Calculated properties

| Compound | System | Functional | Remark | Result |
|---|---|---|---|---|
| SiO<sub>2</sub>(101) (α-cristobalite, 4.9 single silanols/nm²) | reaction O-GaEt2* + O → O-GaEt(CH2CH2)* + OH (hydrogen abstraction by a radical; following O-H* + GaEt3 → O-GaEt2* + C2H6; the grafted Ga is bonded to one O and one OH of the surface), 1.63 nm² cell | r2SCAN+rVV10 | - | post-step minus pre-step surface dipole moment per cell (outward positive, any released gas excluded) -0.01 e Å |
| Si(100)-(2×1):F with one F per dimer atom | etch step (*Si)SiF3 + Br2(g) → *SiBr + SiBrF3(g) (Br2 breaking the last Si-Si back bond; once the site has reacted with 2 F2), 1.18 nm² cell | r2SCAN+rVV10 | may include the relief of strain in an etched pit | post-reaction outward dipole of the simulation cell minus that of the pre-reaction surface (any gas-phase product excluded) 0.08 e Å |
| H-covered AlN(000-1) | reaction Zn(C2H5)2(g) + H* → ZnC2H5* + C2H6(g) (exchange with a surface group; the molecule's C atom bonds to the surface group's H atom, and the rest of the molecule stays on the surface) at a surface N atom, H on three top atoms in four, 1.00 nm² cell | r2SCAN+rVV10 | - | change in outward dipole moment per cell from the initial surface to the transition state -0.28 e Å; post-step minus pre-step surface dipole moment per cell (outward positive, any released gas excluded) -0.29 e Å |
| β-Si<sub>3</sub>N<sub>4</sub>(0001) surface with 6.0 NH<sub>2</sub> groups and 6.0 NH groups per nm² | etch step (*N)2(*NH)Si(CH3) + HCl(g) → (*N)2(*NH)SiCl + CH4(g) (HCl replacing CH3), 1.50 nm² cell | r2SCAN+rVV10 | - | post-reaction outward dipole of the simulation cell minus that of the pre-reaction surface (any gas-phase product excluded) -0.17 e Å |
| adsorbate-free GaP(110) | reaction GaCl(g) → GaCl* (adsorption of a growth species), 1.25 nm² cell | r2SCAN+rVV10 | - | change in the cell's outward dipole (with the molecule adsorbed, from the slab before adsorption) 0.07 e Å |
| pristine (10-10) facet of hexagonal wurtzite ZnO | etch step Cl2(g) → Cl (on 1 O and 1 Zn) + Cl (on 2 Zn), with the surface's Zn-O formed, and Zn-O parted (Cl2 breaking its Cl-Cl bond), 1.34 nm² cell | r2SCAN+rVV10 | - | Δμ<sub>z</sub> per cell (surface with adsorbed products − initial surface, z pointing out of the surface) -0.06 e Å |
| hydrogen-passivated Si<sub>0.5</sub>Ge<sub>0.5</sub>(100)-2×1 surface with a single H bonded to every dimer atom | etch step (*Ge)(*Si)(*SiH)GeH + HF(g) → (*Si)(*SiH)GeHF + *GeH (HF breaking the Ge-Ge back bond), at the Ge that starts bonded to H at 1.54, Si at 2.40, Si at 2.46 and Ge at 2.44 Å, whose 2.44 Å bond breaks, 1.22 nm² cell | r2SCAN+rVV10 | one random arrangement of the alloy | change in outward dipole moment per cell from the initial surface to the transition state -0.09 e Å; partial atomic charge (Hirshfeld) of the reacting F in the transition structure -0.15 e; partial atomic charge (Hirshfeld) of the reacting H in the transition structure 0.05 e; Δμ<sub>z</sub> per cell (surface with adsorbed products − initial surface, z pointing out of the surface) -0.18 e Å |
| H/Ge(110) at a coverage of one H on every top-layer Ge atom | etch step (*Ge)(*GeH)2Ge(OCH3) + H2O(g) → (*Ge)(*GeH)Ge(OCH3)(OH) + *GeH2 (H2O breaking the Ge-Ge chain bond), 1.36 nm² cell | r2SCAN+rVV10 | - | change in outward dipole moment per cell from the initial surface to the transition state 0.04 e Å; partial atomic charge (Hirshfeld) of the reacting O in the transition structure -0.18 e; partial atomic charge (Hirshfeld) of the reacting H in the transition structure 0.03 e; Δμ<sub>z</sub> per cell (surface with adsorbed products − initial surface, z pointing out of the surface) -0.04 e Å |